Mo on Ti's site in rutile TiO2 in P42/mnm (charge +1, spin 1/2, about Cs symmetry, nucleus: Ti with 6 O at 1.93 to 2.01 Å, 3.61 Å from the atom with the most spin, mean of 2 alike) was studied in r²SCAN on HSE06 geometries (remark: hardly checked against measurements for such a metal; its structure isn't quite that of the measured centre; in a test radical the isotropic part was over 25% off the all-electron value), where its isotropic ⁴⁷Ti hyperfine coupling a equals -4.22 MHz and its axial ⁴⁷Ti hyperfine coupling b (A∥ = a + 2b) equals -0.49 MHz.